Computed values

rev-vdW-DF2 gives Ca substituting for Ag in delafossite AgInO2 [R-3m] (1 in 7) (remark: doubtful: it includes the strain energy of another functional's geometry) a substitution energy of -3.49 eV.

r²SCAN gives a neutral Sb vacancy (9-fold site) in orthorhombic ZrSb [Cmcm, #63] (cell size N_atoms = 36) a mean outward shift of the defect site's first shell of neighbours of 0.009 Å and a largest shift of a host atom of 0.307 Å.